Computed values

Task: estimate the HSE06 on r2SCAN+rVV10 geometries result for an unsupported 2-cation-layer (111) slab cleaved from ferroelectric o-HfO₂ (Pca21) (polar axis c, with 4 × (O replaced by 2 F) on each face per 45 Å² cell) (remark: not checked against measurements; includes the effect of the field from its faces' net charge; it may have no barrier to the lower form; only metastable).
Answer: surface excess energy per unit area, averaged over the top and bottom surfaces and referenced to the crystal and free HF and H₂O at 0 K -0.616 J/m², relative energy ΔE with the bulk m-phase (P21/c) and isolated HF and H₂O at 0 K as reference states -359.6 meV per cation and E(products) − E(reactants) per O replaced by 2 F when the clean slab reacts with HF and liberates H₂O -1.290 eV

Q: What does r2SCAN on r2SCAN+rVV10 geometries give for a free-standing (100) film of 6 cation layers cut from cubic (Fm-3m) ZrO2 (with 2 H2O taken up on each face per 26 Å² cell) (remark: not checked against measurements; the film left that phase as it relaxed, and what it became depends on the search)?
A: The slab energy in excess of the bulk crystal and free H₂O at 0 K, divided by the total area of both surfaces is -0.482 J/m² and the relative energy ΔE taking the bulk m-phase (P21/c) and isolated H₂O at 0 K as zero is 38.2 meV per cation.

Task: estimate the LDA on r2SCAN+rVV10 geometries result for an isolated GaN(110) slab of 16 cation planes built from the B1 (Fm-3m) phase (bare) (remark: not checked against measurements; the film's outer layers changed phase).
Answer: surface excess energy per unit area relative to the parent crystal, averaged over both sides 0.688 J/m², relative energy (bulk P63mc wurtzite taken as zero) 940.0 meV per cation and magnitude of the vacuum potential step across the slab 0.00 eV